Simulation summary

Task: estimate the LDA result for a two-dimensional crystal of Ca2In2S5 in P-3m1 (1 layer).
Answer: ionization energy 5.66 eV

Task: estimate the BEEF-vdW result for half-Heusler TiRhSb(1 1 0) surface (10.7 Å film).
Answer: ionization energy 4.41 eV

Task: estimate the PET-OMat-S (machine-learned potential) result for NiAgCu2In2 in P3m1.
Answer: shear modulus (Hill average) 28.72 GPa, Young's modulus (Hill average) 78.69 GPa, elastic constant C11 163.5 GPa, elastic constant C12 84.88 GPa, elastic constant C13 58.75 GPa and elastic constant C33 175.4 GPa

Task: estimate the r²SCAN+D4 result for LaSbO4(0 0 1) surface in C2/c (8.2 Å film).
Answer: ionization energy 5.87 eV

Q: What does r²SCAN give for LaPdNiGe2(1 0 0) surface in P4/nmm (6.3 Å film)?
A: The surface energy is 1.30 J/m2.

Q: What does r²SCAN give for InGa2PSb2 in Cm?
A: The formation energy is -0.25 eV/atom.

Q: What does r²SCAN give for Cu6InO8 in I4/mmm?
A: The density of states within about 0.4 eV of the Fermi level is 0.434 states/eV per atom.

Q: What does r²SCAN give for a film with its surfaces parallel to the (001) planes of Hf2CoNi6 (about 12 Å thick (on the ordered crystal's own axes)) (remark: doubtful)?
A: The work function is 4.87 eV.

Q: What does optB86b-vdW give for Ni2B in Pnma?
A: The density of states within about 0.4 eV of the Fermi level is 0.588 states/eV per atom.

Task: estimate the r²SCAN+D3(BJ) result for a neutral platinum vacancy defect (next to 3 Se and 3 Te) in Pt3TeS2Se3 in P3m1 (36-atom cell).
Answer: mean outward shift of the defect site's first shell of neighbours -0.024 Å and largest shift of a host atom 0.760 Å

Task: estimate the GAM result for Na2LiAu3 in P63/mmc.
Answer: density of states within about 0.4 eV of the Fermi level 0.286 states/eV per atom

Task: estimate the HSE06 result for I substituting for S (site 3 of 3) in CaPS3 in P21/c (1 in 24).
Answer: calculated widest gap near the Fermi level 1.502 eV, calculated gap between filled and empty levels 1.226 eV, net spin moment of the cell 1 μB and largest spin moment on one atom 0.238 μB

Q: What does PBEsol give for Ba3RuO5 in Immm?
A: The volume is 16.0 Å³/atom.

Q: What does HSE12s give for MgY3Ir3Zn2(0 1 0) surface in Amm2 (12.2 Å film) (remark: doubtful: it includes the strain energy of another functional's geometry)?
A: The surface energy is 1.41 J/m2.

Task: estimate the r²SCAN+rVV10 result for Rh4NiZn in C2/m.
Answer: density of states within about 0.2 eV of the Fermi level 1.357 states/eV per atom

Q: What does PET-OMat-S (machine-learned potential) give for Nb3V3IrAu in R3?
A: The bulk modulus is 195 GPa.